Na6ZnSn2 (space group C2/m) by r2SCAN shifted to the HSE06 gap => n(0) 4.06, ε_inf 16.5, RI at 589 nm 2.93, Δn(λ → ∞) 1.248, Δn at 589 nm 0.665, threshold energy for direct absorption of 1 per micrometer 0.74 eV
C17H13AgClN3S (space group P-1) by r2SCAN+rVV10 shifted to the HSE06 gap => n(0) 1.89, ε_inf 3.56, RI at 589 nm 1.95, Δn(λ → ∞) 0.397, Δn at 589 nm 0.454, νd 19
monohydrocalcite (CaCO3·H2O) by r2SCAN+rVV10 shifted to the HSE06 gap => n(0) 1.60, ε_inf 2.57, RI at 589 nm 1.62, Δn(λ → ∞) 0.045, Δn at 589 nm 0.047, νd 71
BiNiAtO6 (space group P-31c) by r2SCAN+U shifted to the HSE06 gap => n(0) 2.65, ε_inf 7.01, RI at 589 nm 2.29, Δn(λ → ∞) 0.029, Δn at 589 nm 0.196, threshold energy for direct absorption of 1 per micrometer 1.39 eV